r²SCAN gives the (111) surface of L12 MnPt3 in Pm-3m (6.7 Å film) (remark: doubtful: it includes the strain energy of another functional's geometry) a surface energy γ of 1.78 J/m2.
GGA-PBE gives the wurtzite magnesium telluride (11-20) surface in P6_3mc (11.5 Å thin film) a surface energy γ of 0.29 J/m2.
GGA-PBE predicts that Mn on the Ga site (Mn(Ga)) (site 2 of 2) in YGa2N3 in P3m1 (1 in every 8 substituted) has a total magnetization of the cell of 4 μ_B and a maximum site-projected spin moment of 3.007 μ_B.
r²SCAN predicts that B on the Si site (B(Si)) in Sn2Ge5Si in P3m1 (1 in every 4 substituted) (remark: doubtful) has an energy of substitution of 0.76 eV.
HSE gives MgCdCo4O8 in F-43m a theoretical VBM–CBM gap of 3.66 eV.
r²SCAN+D3(BJ) predicts that a two-dimensional (2D) nanosheet of BeSiCTe in R3m (N = 2 layers) has a near-Fermi-level density of states (DOS, window half-width ≈ 0.2 eV) of 0.163 states/eV per atom.
GGA-PBE predicts that PbGe in F-43m has a unit cell dimension a of 6.427 Å.
HSE gives a two-dimensional (2D) nanosheet of O1-nickel dioxide (layer number N = 1) a theoretical VBM–CBM gap of 2.99 eV.
HSE06@PBE gives the (110) facet of zircon (ZrSiO4) (7.0 Å thin film) an ionization energy of 9.06 eV.
HSE06@PBE gives the GeSnO4 (001) surface in P2_1/c (10.3 Å thin film) an ionization energy of 8.62 eV.
PW91 predicts that a neutral H interstitial (H(i)) in GeSi2 in C2/m (36-atom supercell, Ge-rich conditions) (remark: doubtful: it includes the strain energy of another functional's geometry) has a defect formation enthalpy ΔHf of 1.44 eV.
GGA-PBEsol gives the (100) surface of Sc3In2N5 in C2/m (14.0 Å film) a theoretical VBM–CBM gap of 0.26 eV.
DFT-LDA predicts that GaAlN2 in P3m1 (remark: doubtful: it includes the strain energy of another functional's geometry) has a ΔEf of -1.28 eV/atom.
GGA-PBEsol gives the neutral O vacancy (V(O)) (site 1 of 2) in niobium dioxide (NbO2) in I4_1/a (24-atom supercell, Nb-rich conditions) a defect formation enthalpy ΔHf of 1.92 eV.
r²SCAN gives Cd on the In site (Cd(In)) in chalcopyrite copper indium diselenide (1 in every 8 substituted) (remark: doubtful: it includes the strain energy of another functional's geometry) an energy of substitution of 0.28 eV.
MACE-MPA-0+D3(BJ) (machine-learned potential) gives the (010) facet of niobia (Nb2O5) in Pmmn (19.3 Å thin film) a surface energy γ of 0.91 J/m2.
GGA-PBEsol gives the neutral Ti vacancy (V(Ti)) in Mg2TiSiO6 in R3 (40-atom supercell) a theoretical largest energy gap near the Fermi level of 2.546 eV and a theoretical HOMO-LUMO gap of 0.000 eV.
HSE06@PBE predicts that the Ga2AlPAs2 (010) surface in Imm2 (6.0 Å thin film) has an electron affinity χ of 4.65 eV.
PET-OMat-S (machine-learned potential) gives vanadium on the Nb site in HfNbS4 in P-3m1 (1 in every 4 substituted) (remark: doubtful: it includes the strain energy of another functional's geometry) an energy of substitution of 0.50 eV.
SevenNet-0+D3(BJ) (machine-learned potential) gives Pb on the Bi site (Pb(Bi)) in demicheleite-(Br) (bismuth sulfide bromide) (1 in every 8 substituted) an energy of substitution of -0.02 eV.
HSE gives the cubic gallium antimonide (110) surface (6.6 Å thin film) an ionization energy of 4.98 eV. Experimentally, it has an ionisation energy of 4.76 eV (single crystal, (110) face, photoelectric threshold).
WC gives the γ''-iron mononitride (110) surface (6.0 Å thin film) (remark: doubtful: the gap is so narrow that the bands may be crossed or inverted) a theoretical lowest direct band-gap energy E_dir of 0.101 eV.
HSE predicts that the Hg2SSe (10-10) surface in P6_3mc (7.5 Å thin film) has an electron affinity χ of 4.88 eV.
GGA-PBEsol gives the neutral W vacancy (V(W)) in hP12-tungsten diboride (48-atom supercell, B-rich conditions) (remark: doubtful) a defect formation enthalpy ΔHf of 1.30 eV.
GGA-PBEsol predicts that CuAu-ordered Ga2PAs has a unit cell dimension a of 3.921 Å and a c lattice constant of 5.552 Å.
rVV10 predicts that the (101) facet of stishovite (silicon dioxide) (4.5 Å thin film) has an ionization energy of 7.74 eV. As measured, SiO2 (amorphous) has an ionisation energy of 9.4 eV.
DFT-LDA gives a sheet of InS a theoretical VBM–CBM gap of 1.90 eV.
r²SCAN predicts that Ti substituting for Hf (next to 6 N) in Hf4CN3 in Pm-3m (1 in 16) has a near-Fermi-level density of states (DOS, window half-width ≈ 0.4 eV) of 0.280 states/eV per atom.
GGA-PBE predicts that neutral antisite Y on the I sublattice (Y(I)) in a sheet of YCI (24-atom supercell) has a near-Fermi-level density of states (DOS, window half-width ≈ 0.4 eV) of 0.387 states/eV per atom.
optB88-vdW gives the (110) surface of W in Im-3m (9.0 Å film) (remark: doubtful: it includes the strain energy of another functional's geometry) a surface energy γ of 3.33 J/m2. Measurements on W (Im-3m) find a mean surface energy of 2.8 J/m² (crystal-vapor).
r²SCAN predicts that AgInTe2 in Fdd2 has an orientationally averaged effective hole mass (harmonic average) of 0.144 m₀.
GGA-PBEsol gives the AgCuAl2 (110) surface in P4mm (8.0 Å thin film) a vacuum work function of 4.39 eV.